| Formula | Symmetry | System | Functional | Remark | ΔE_sub [eV] |
|---|---|---|---|---|---|
| intermetallic Mg5In | C2/m | Zn_{Mg} (site 3 of 3), sublattice concentration 1/45 | optB88-vdW | doubtful: it includes the strain energy of another functional's geometry | 0.01 |
| fergusonite LaNbO4 | C2/c | In substituting for Nb, 1 in 4 | LDA | doubtful: it includes the strain energy of another functional's geometry | 9.65 |
| EuZn11 | I41/amd | Au substituting for Zn (site 1 of 3), 1 in 22 | r2SCAN | - | -0.59 |
| chalcopyrite ZnSiAs2 | - | Au_{Zn}, sublattice concentration 1/16 | PBEsol | - | 1.19 |
| zinc lead titanium nitride (ZnPbTi4N2) | P-6m2 | In_{Ti} (site 2 of 2), sublattice concentration 1/16 | r2SCAN+rVV10 | - | 4.23 |
| AlB2-type MgB2 | - | Sn_{Mg}, sublattice concentration 1/24 | r2SCAN | - | 2.47 |
| Nb2AsP | C2 | C_{P} (site 2 of 2), sublattice concentration 1/9 | LDA | doubtful: it includes the strain energy of another functional's geometry | 2.98 |
| intermetallic HfZrCr4 | F-43m | substitutional vanadium impurity at the Cr site, sublattice concentration 1/16 | LDA | - | 0.06 |
| Mg2Si2P3As | C2 | Te_{P} (site 2 of 2), sublattice concentration 1/12 | PBEsol | - | 1.25 |
| calcium rhodium silicide (CaRh2Si2) | I4/mmm | Ge_{Si}, sublattice concentration 1/10 | MS-B86bl | doubtful: it includes the strain energy of another functional's geometry | 0.25 |
| magnesium niobium oxide (Mg3Nb6O11) | P-3m1 | Sr_{Mg} (4-fold site), sublattice concentration 1/6 | r2SCAN | - | 0.52 |
| Ba5Cr5O14 | P-3m1 | As substituting for O (2-fold site), 1 in 14 | r2SCAN+rVV10 | not the ground state | 4.82 |
| δ′-Ti2N | I41/amd | Mo substituting for Ti, 1 in 20 | mBEEF | doubtful: it includes the strain energy of another functional's geometry | 1.48 |
| tantalum telluride (Ta2Te3) | - | Cl_{Te} (site 2 of 3) in a sheet, sublattice concentration 1/18 | PBEsol | - | -1.06 |
| Sc5CSe4 | I4/m | I substituting for Se, 1 in 12 | HSE06 | - | 2.74 |
| Al3NPAs | P1 | C substituting for P (site 2 of 2), 1 in 8 | PBEsol | doubtful: it includes the strain energy of another functional's geometry | 1.32 |
| iron gold oxide (Fe3AuO) | Cmcm | S_{O}, sublattice concentration 1/6 | LDA | doubtful: it includes the strain energy of another functional's geometry | 2.19 |
| 2H-MoS2 | P63/mmc | Na_{Mo}, sublattice concentration 1/18 | r2SCAN+D3(BJ) | - | 5.60 |
| La4GeAs2 | I-42d | Cu_{Ge}, sublattice concentration 1/4 | PBEsol | - | 2.12 |
| Ge | P43212 | Rh_{Ge} (site 2 of 2), sublattice concentration 1/24 | optB86b-vdW | doubtful: it includes the strain energy of another functional's geometry | 0.51 |
| InGeO3 | P-31m | Pb substituting for Ge, 1 in 6 | PBEsol+D3 | doubtful: it includes the strain energy of another functional's geometry | 2.10 |
| Hf4NiGe4 | C2/m | V substituting for Hf (14-fold site), 1 in 12 | PBEsol | - | 1.52 |
| indium gallium phosphide (In3Ga2P5) | Cm | Al_{In} (site 1 of 3), sublattice concentration 1/9 | PET-OMat-S (machine-learned potential) | - | -0.82 |
| strontium titanium rhodium oxide (Sr3Ti2RhO9) | P-3m1 | Fe_{Ti}, sublattice concentration 1/6 | PBEsol | doubtful: the cell isn't fully relaxed | 6.23 |
| lanthanum iridium rhodium germanide (La2Ir4RhGe3) | C222 | Fe_{Ir} (site 1 of 3), sublattice concentration 1/12 | HSE06 | doubtful: it includes the strain energy of another functional's geometry | 2.71 |
| scandium selenide (Sc2Se) | P63/mmc | Cl_{Se}, sublattice concentration 1/8 | r2SCAN | - | 0.14 |
| lanthanum platinum aluminum silicide (La2Pt4AlSi3) | C222 | Pb_{Si} (4-fold site), sublattice concentration 1/9 | r2SCAN | - | 1.36 |
| HfTiAsP | P-3m1 | Sb substituting for As, 1 in 8 | PET-OMat-S (machine-learned potential) | - | 1.02 |
| hafnium rhodium zinc silicide (HfRh4Zn2Si) | P4/mmm | As_{Si}, sublattice concentration 1/4 | optPBE-vdW | doubtful: it includes the strain energy of another functional's geometry | 1.27 |
| Ba2VS4 | I4/mmm | Fe substituting for V, 1 in 5 | r2SCAN+rVV10 | doubtful: it includes the strain energy of another functional's geometry | 2.07 |
| Ru4Zn2SnGe | P4/mmm | Sb substituting for Sn, 1 in 4 | PBEsol | - | -0.20 |
| MoPd9Ag2 | P4/mmm | Mg substituting for Ag, 1 in 4 | r2SCAN+SOC | - | -1.73 |